Computed values

At the PBEsol on HSE06 geometries level, Mn at the Si position ($\mathrm{Mn_{Si}}$) in sinoite (disilicon dinitride oxide) (charge 0, spin 3/2, about C1 symmetry, nucleus: Si with 1 O at 1.62 Å and 3 N at 1.71 to 1.73 Å, 3.03 Å from the atom with the most spin) (remark: the isotropic part lacks core polarization) shows an isotropic part of the ²⁹Si hyperfine tensor of -7.00 MHz and an anisotropic ²⁹Si hyperfine constant b (A∥ = a + 2b) of -0.93 MHz.
According to DD-PBE0 on HSE06 geometries, the Hf-Al pair ($\mathrm{Hf_{Si}}$–$\mathrm{Al_{Si}}$) in low quartz (silicon dioxide) (charge 0, spin 1/2, about C1 symmetry, nucleus: Si with 4 O at 1.60 to 1.62 Å, 5.46 Å from the atom with the most spin) (remark: HSE06, which gave the structure, may spread the hole too far; the isotropic part lacks core polarization) has an isotropic part of the ²⁹Si hyperfine tensor of 0.44 MHz and an anisotropic ²⁹Si hyperfine constant b (A∥ = a + 2b) of -0.17 MHz.
According to DD-PBE0 on HSE06 geometries, the vacancy-Bi pair ($\mathrm{V_{Si}}$–$\mathrm{Bi_{Si}}$) in silicon (Si) (charge -1, spin 1, about C3v symmetry, nucleus: Si with 4 Si at 2.36 Å, 3.91 Å from the atom with the most spin, mean of 3 alike) (remark: the isotropic part lacks core polarization) has an isotropic part of the ²⁹Si hyperfine tensor of -8.48 MHz and an anisotropic ²⁹Si hyperfine constant b (A∥ = a + 2b) of -1.44 MHz.
At the r2SCAN on HSE06 geometries level, vanadium (V, which isn't a vacancy) on Si's site next to interstitial F in 4H-SiC [P63mc] (4H polytype, charge -2, spin 1, on the hexagonal site of Si, about Cs symmetry, nucleus: Si with 4 C at 1.84 to 1.89 Å, 3.08 Å from the atom with the most spin, mean of 3 alike) (remark: the isotropic part lacks core polarization) shows an isotropic part of the ²⁹Si hyperfine tensor of -18.0 MHz and an anisotropic ²⁹Si hyperfine constant b (A∥ = a + 2b) of -0.82 MHz.
At the r2SCAN on HSE06 geometries level, the Si-S pair ($\mathrm{Si_{Hf}}$–$\mathrm{S_{O}}$) in baddeleyite-type hafnium dioxide (charge +1, spin 1/2, on the O site with 4 Hf at a mean 2.20 Å, about C1 symmetry, nucleus: Si with 4 O at 1.66 to 1.83 Å and 1 S at 2.18 Å, part of the defect, 2.18 Å from the atom with the most spin) (remark: this charge is never the stable one; the isotropic part lacks core polarization) shows an isotropic part of the ²⁹Si hyperfine tensor of 8.63 MHz and an anisotropic ²⁹Si hyperfine constant b (A∥ = a + 2b) of 0.50 MHz.
At the HSE06 level, Al on Si's site next to Hf on Si's site in beta-Si3N4 [P63/m] (charge 0, spin 1/2, about Cs symmetry, nucleus: Si with 4 N at 1.71 to 1.72 Å, 1.72 Å from the atom with the most spin) (remark: the isotropic part lacks core polarization) shows an isotropic part of the ²⁹Si hyperfine tensor of 25.1 MHz and an anisotropic ²⁹Si hyperfine constant b (A∥ = a + 2b) of 0.36 MHz.
According to DD-PBE0 on HSE06 geometries, the vacancy-Si pair ($\mathrm{V_{Hf}}$–$\mathrm{Si_{Hf}}$) in hafnon (hafnium orthosilicate) (charge -1, spin 1/2, about C1 symmetry, nucleus: Si with 4 O at 1.59 to 1.67 Å, part of the defect, 3.94 Å from the atom with the most spin) (remark: the isotropic part lacks core polarization) has an isotropic part of the ²⁹Si hyperfine tensor of 0.02 MHz and an anisotropic ²⁹Si hyperfine constant b (A∥ = a + 2b) of -0.22 MHz.
At the HSE06 level, the vacancy-Y pair ($\mathrm{V_{O}}$–$\mathrm{Y_{Zr}}$) in zirconium orthosilicate (ZrSiO$_{4}$) [I4$_{1}$/amd, #141] (charge 0, spin 1/2, about Cs symmetry, nucleus: Si with 3 O at 1.61 to 1.62 Å, with the most spin) (remark: this charge is never the stable one; the isotropic part lacks core polarization) shows an isotropic part of the ²⁹Si hyperfine tensor of -537 MHz and an anisotropic ²⁹Si hyperfine constant b (A∥ = a + 2b) of -43.2 MHz.
According to PBEsol on HSE06 geometries, Cd at the Si position ($\mathrm{Cd_{Si}}$) in zinc-blende Si$_{0.5}$Ge$_{0.5}$ [F-43m, #216] (an ordered alloy, charge 0, spin 1, about C3v symmetry, nucleus: Si with 4 Ge at 2.36 to 2.41 Å, 2.36 Å from the atom with the most spin, mean of 3 alike) (remark: the ground state is unsure; probably depends on the cell's size; the isotropic part lacks core polarization) has an isotropic part of the ²⁹Si hyperfine tensor of 1.77 MHz and an anisotropic ²⁹Si hyperfine constant b (A∥ = a + 2b) of -0.61 MHz.